| Compound | System | Theory | Remark | Desorption energy of the gaseous product [eV] |
|---|---|---|---|---|
| bare amorphous HfO2 surface | reaction Ru(tmm)(CO)3 → Ru(tmm)(CO)2* + CO (Ru(tmm)(CO)3 = tricarbonyl(trimethylenemethane)ruthenium), 1.19 nm² cell | rev-vdW-DF2//r²SCAN+rVV10 | this method missed its lab check on desorption; one patch of a glass that a learned potential made | 0.22 |
| TiN(111), with a full layer of O in the places of the next N, and H on one O in three, carrying the product of O-H* + CoCp2 → O-Co(C5H5)* + CpH | reaction Co(C5H5)* + H2 → CoH* + CpH, 0.93 nm² cell | optB88-vdW//r²SCAN+rVV10 | not checked against measurements; the precursor's own reaction is doubtful; the reference surface isn't in its lowest form | 1.86 |
| amorphous Ta2O5 with 4.7 OH per nm², carrying the product of O-H* + Ru(acac)3 → O-Ru(acac)2* + Hacac | reaction Ru(acac)2* + H2 → RuH(acac)* + Hacac, 1.27 nm² cell | HSE06-D3(BJ)//r²SCAN+rVV10 | not checked against measurements; one patch of a glass that a learned potential made; the slab has a lower form | 0.50 |